Simulation summary

| compound | symmetry | system | method | result |
|---|---|---|---|---|
| MoGeAs | P3_212 | - | MACE-MPA-0 (machine-learned potential) | c44 34.88 GPa; Voigt-Reuss-Hill Poisson ratio ν_VRH 0.340; longitudinal wave velocity of the polycrystalline aggregate 4.979 km s⁻¹; transverse acoustic velocity v_T in polycrystalline form 2.451 km s⁻¹; Θ_D (elastic) 328.7 K |
| Ba2PdAgC | P4/mmm | - | LDA | electronic density of states near the Fermi level (within about 0.2 eV) 0.518 states/eV per atom |
| RhBaO6I | P312 | - | r²SCAN | static k value 9.6 |
| cesium magnesium tin chloride (Cs2MgSnCl6) | Fm-3m | - | PBEsol | hole eff. mass (directional harmonic avg.) 1.264 m0; polycrystalline shear modulus in the Voigt-Reuss-Hill approximation 14.40 GPa; Young's modulus E in the Hill approximation 37.37 GPa; c11 61.24 GPa; c12 15.50 GPa |
| calcium aluminum antimonide (CaAlSb) | I4/mmm | - | PET-OMAD-S (machine-learned potential) | polycrystalline shear modulus in the Voigt-Reuss-Hill approximation 18.50 GPa; Young's modulus E in the Hill approximation 48.89 GPa; c11 78.41 GPa; c12 52.79 GPa; c13 14.95 GPa; c33 90.81 GPa |
| ordered Sc0.75In0.25N | Pmmn | - | r2SCANh | calculated band gap E_g 1.61 eV |
| LaAuPdIn intermetallic | R3m | - | LAK | electronic density of states near the Fermi level (within about 0.2 eV) 0.605 states/eV per atom; average band velocity magnitude at E_F 5.343 10⁵ m/s |
| PtAg2Cu intermetallic | Cmmm | on the lattice of PtPd2Cu | r²SCAN | calculated band gap E_g 0.00 eV |
| MgTaCu2 intermetallic | Pmmm | - | PBEsol | V/N 14.7 Å³/atom |
| chromium bismuth oxide (CrBiO4) | C2/c | - | r2SCAN+rVV10 | V/N 12.5 Å³/atom |
| ordered Mg0.5Cd0.5Te | P-4m2 | - | AM05 | V/N 34.3 Å³/atom |
| Ni2CaSi2N | I4/mmm | - | r²SCAN | calculated band gap E_g 0.00 eV |